DFT results

SnCuPdNi in F-43m | MACE-MPA-0 (machine-learned potential) | energy of mixing from Ni2CuSn and Pd2CuSn in the Fm-3m structure 34.35 meV/atom